Calculations on a (011)-oriented TiW surface in Amm2 (a half-occupied layer of Ti termination above TiW) with DFT-r2SCAN yield a work function of 3.62 eV.

Calculations on a (11-20)-oriented HoMo6Se8 surface in R-3 (Se termination above Se and Mo) with DFT-r2SCAN yield a work function of 5.16 eV.